Calculated properties

PBEsol predicts that B-substituted wurtzite GaN (4.17% cation-site substitution) ((0001) thin film under 0% biaxial strain, one quasirandom Ga46B2N48 supercell, monodomain state) (remark: not checked against measurements) has a C11 of 353 GPa, a C12 of 130 GPa, a C13 of 95 GPa, a C33 of 392 GPa and a C44 of 95 GPa.

PBEsol ΔSCF on r²SCAN+rVV10 geometries predicts that a C atom (in C2H5; bonded to 2 H and C, and to Si of the surface) of reacted AlEt3 (split into C4H10Al (on Si) and C2H5 (on Si)) on unpassivated silicon (100) in the p(2×2) tilted-dimer structure (at a coverage of 0.85/nm²) (remark: not checked against measurements; other products may be lower) has a C 1s chemical shift referenced to C attached to 2 H, C and Al in triethylaluminum (TEA) vapor of -0.49 eV.

r2SCAN predicts that an O atom (bonded to 1 In, 2 Ga and 1 Zn; 4.00 Å from the defect) at interstitial H (charge +1; as a hydroxyl; nearest metals Zn at 2.4 Å, Zn at 2.5 Å, Zn at 2.5 Å, In at 2.7 Å and Ga at 2.9 Å) in amorphous InGaZnO4 (remark: not checked against measurements; a learned potential made the glass; without the cell's charged background, about 0.2 eV higher per unit of positive charge; with the core hole its sign may differ) has an initial-state O 1s core-level shift (CLS) from the mean O binding energy in the defect-free film of 0.58 eV and an O 1s binding energy shift without final-state effects, relative to the same atom in the absence of the defect of 0.06 eV.

RPBE gives Co solute atom in the [001]-tilt Σ5 (310) symmetric grain boundary of bcc Nb (area per solute atom of 0.86 nm²) (remark: only its sign in r2SCAN was checked against measurements; the two sides sheared, so it depends on the coverage) a Rice-Wang strengthening energy per solute atom (positive = strengthening, negative = embrittling), solute in its most stable site on either fracture surface of 0.73 eV.

transition-state theory on rev-vdW-DF2//r²SCAN+rVV10 gives the reaction N-H* + Ru(EtCp)2 → N-Ru(EtCp)* + EtCpH (Ru(EtCp)2 = bis(ethylcyclopentadienyl)ruthenium) at a full inhibitor layer of benzoic acid (bound by PhCOOH + NH2* → C7H5O2* + NH3; 4.3 per nm²) on amorphous Si3N4 with surface densities of 4.3 NH2 and 4.3 NH per nm² (1.16 nm² slab cell, gas phase at 10 Pa) (remark: not checked against measurements; from a constrained structure, not a true saddle; its edge-sharing tetrahedra may be unusually reactive; one patch of a glass that a learned potential made; the slab has a lower form; with estimated vibrations) an Arrhenius activation energy for reaction from the adsorbed state (250 °C) of 9.90 eV, a log10 of the first-order rate constant for reaction of the adsorbed species, in s⁻¹, at 250 °C of -82.4 and a log10 of the reaction probability at 250 °C of -95.6.

DD-PBE0 on HSE06 geometries gives the point defect Li_Ga in wurtzite GaN in P63mc, hexagonal (charge -1, spin 1/2, about C3v symmetry, nucleus: Ga with 4 N at 1.93 to 1.96 Å, 1.94 Å from the atom with the most spin, mean of 3 alike) (remark: the isotropic part lacks core polarization) a ⁶⁹Ga isotropic hyperfine coupling of -88.6 MHz and a Ga-69 dipolar hyperfine constant A_dip (A∥ = A_iso + 2A_dip) of -0.56 MHz.

r²SCAN molecular dynamics predicts that the recoil ejection of O from the surface of bare α-MoO3(010) (individual trajectory of oxygen recoiling perpendicularly outward from the very top of the slab, initial kinetic energy 7.439 eV, 1 O–Mo bond to the surface, 0 K, 1.29 nm² cell) has a local moment μ_O (within atomic spheres, t = 6.2 fs) of 0.74 μ_B, a local moment μ_O (within atomic spheres, t = 14.95 fs) of 1.14 μ_B, a local moment μ_O (within atomic spheres, t = 28.15 fs) of 1.37 μ_B and a local moment μ_O (within atomic spheres, t = 45.93 fs) of 1.50 μ_B.

r2SCAN gives an isolated [010] nanowire with a diameter of 0.45 nm, made of TiSi in Pnma, orthorhombic (4 atoms/cell, cell formula Ti2Si2) (remark: not checked against measurements; magnetic here, unlike the bulk, perhaps spuriously) a per-atom excess energy E_exc vs. bulk (0 K) of 1.966 eV/atom and a (E − E_bulk)/A at 0 K (A the nominal surface area) of 2.43 J m-2.